First-principles data

As measured, LaCrO3 (orthorhombic perovskite, Pnma) has an ordered moment of 2.5 μB (for Cr, neutron diffraction). Within PBE0, rhombohedral perovskite LaCrO3 (remark: not the ground state) is found to have a largest local magnetic moment (spin contribution) of 2.557 μ_B.